r2SCAN gives an O atom (bonded to 2 In, 1 Ga and 1 Zn; 3.42 Å from the defect) at an O vacancy holding one H (charge -1; as H on metal; the missing O was bonded to 3 In and 1 Ga; nearest metals Ga at 1.5 Å, Zn at 1.9 Å, Ga at 2.2 Å, Zn at 3.2 Å and Ga at 3.3 Å) in InGaZnO<sub>4</sub> in the amorphous phase (remark: not checked against measurements; a learned potential made the glass; metals trap two of the electrons, and in HSE06 such forms are almost never as stable as charge +1; without the cell's charged background, about 0.2 eV higher per unit of positive charge; with the core hole its sign may differ) an O 1s binding energy shift in the initial-state approximation, relative to the O mean in the pristine film of -0.55 eV and a change in the atom's initial-state O 1s binding energy on introducing the defect of -0.12 eV.